Calculated properties

AgInY6Zn4 (I4/mmm)
functional: PET-MAD-S 1.6 (machine-learned potential)
arithmetic mean of the Voigt and Reuss shear moduli: 31.47 GPa
Hill-averaged Young's modulus: 81.00 GPa
maximum zone-centre phonon frequency ω_max of the modelled cell: 171.3 cm-1
mixing enthalpy with respect to P4/mmm Y3AgZn2 and P4/mmm Y3InZn2: -3.368 meV per atom
Poisson's ratio from the Hill-averaged bulk and shear moduli: 0.287
polycrystalline longitudinal sound velocity: 4.194 km s⁻¹

Ba3GeO5 (P-43m)
functional: MACE-MPA-0 (machine-learned potential)
arithmetic mean of the Voigt and Reuss shear moduli: 24.61 GPa
Hill-averaged Young's modulus: 65.85 GPa
elastic tensor component C11: 91.46 GPa
elastic tensor component C12: 55.81 GPa
elastic tensor component C44: 30.55 GPa
Poisson's ratio from the Hill-averaged bulk and shear moduli: 0.338

BeCd2MgSe4 (Pm)
functional: PET-MAD-S 1.6 (machine-learned potential)
arithmetic mean of the Voigt and Reuss shear moduli: 20.03 GPa
Hill-averaged Young's modulus: 53.28 GPa
Poisson's ratio from the Hill-averaged bulk and shear moduli: 0.330
polycrystalline longitudinal sound velocity: 4.070 km s⁻¹
polycrystalline transverse sound velocity: 2.051 km s⁻¹
θ_D from the mean sound velocity: 234.1 K

Cd4SSeTe2 (P-42m)
functional: PET-OMAD-S+D3(BJ) (machine-learned potential)
arithmetic mean of the Voigt and Reuss shear moduli: 12.93 GPa
Hill-averaged Young's modulus: 35.80 GPa
elastic tensor component C11: 61.93 GPa
elastic tensor component C12: 48.32 GPa
elastic tensor component C13: 45.69 GPa
elastic tensor component C33: 61.87 GPa

TiIr7 (Fm-3m)
functional: SevenNet-l3i5 (machine-learned potential)
arithmetic mean of the Voigt and Reuss shear moduli: 127.9 GPa
Hill-averaged Young's modulus: 341.5 GPa
elastic tensor component C11: 446.2 GPa
elastic tensor component C12: 294.8 GPa
elastic tensor component C44: 181.8 GPa
Poisson's ratio from the Hill-averaged bulk and shear moduli: 0.335

CsF6TiTl (P312)
functional: DFT (PBEsol)
arithmetic mean of the Voigt and Reuss shear moduli: 5.20 GPa
Hill-averaged Young's modulus: 14.11 GPa
elastic tensor component C11: 35.10 GPa
elastic tensor component C12: 27.59 GPa
elastic tensor component C13: 9.84 GPa

BInPSb (R3m)
functional: SevenNet-0 (machine-learned potential)
remark: doubtful: it relaxed to a cell whose proportions differ from the given one's by over 8%
arithmetic mean of the Voigt and Reuss shear moduli: 8.53 GPa
Hill-averaged Young's modulus: 23.98 GPa
elastic tensor component C11: 70.40 GPa
elastic tensor component C12: 45.11 GPa
elastic tensor component C13: 29.54 GPa
elastic tensor component C33: 46.88 GPa

HInPRb (P63mc)
functional: PET-OMAD-S+D3(BJ) (machine-learned potential)
arithmetic mean of the Voigt and Reuss shear moduli: 21.91 GPa
Hill-averaged Young's modulus: 54.41 GPa
elastic tensor component C11: 75.29 GPa
elastic tensor component C12: 33.19 GPa
elastic tensor component C13: 20.28 GPa
elastic tensor component C33: 39.70 GPa

Ba3CaS4 (Cmmm)
functional: DFT (PBEsol)
arithmetic mean of the Voigt and Reuss shear moduli: 27.80 GPa
Hill-averaged Young's modulus: 70.14 GPa
Poisson's ratio from the Hill-averaged bulk and shear moduli: 0.261
polycrystalline longitudinal sound velocity: 4.584 km s⁻¹
polycrystalline transverse sound velocity: 2.606 km s⁻¹

HfO6Zr2 (P-31m)
functional: MACE-MPA-0+D3(BJ) (machine-learned potential)
arithmetic mean of the Voigt and Reuss shear moduli: 96.03 GPa
Hill-averaged Young's modulus: 248.4 GPa
elastic tensor component C11: 359.2 GPa
elastic tensor component C12: 169.0 GPa
elastic tensor component C13: 151.5 GPa
elastic tensor component C33: 216.3 GPa

HfLu2MgO6 (R3)
functional: MACE-MPA-0 (machine-learned potential)
arithmetic mean of the Voigt and Reuss shear moduli: 74.12 GPa
Hill-averaged Young's modulus: 189.5 GPa
elastic tensor component C11: 274.0 GPa
elastic tensor component C12: 124.7 GPa
elastic tensor component C13: 82.45 GPa
elastic tensor component C33: 191.2 GPa

CdPd2Pt (P4/mmm)
functional: PET-OMAD-S (machine-learned potential)
arithmetic mean of the Voigt and Reuss shear moduli: 48.86 GPa
Hill-averaged Young's modulus: 134.0 GPa
elastic tensor component C11: 205.7 GPa
elastic tensor component C12: 151.3 GPa
elastic tensor component C13: 160.9 GPa
elastic tensor component C33: 206.7 GPa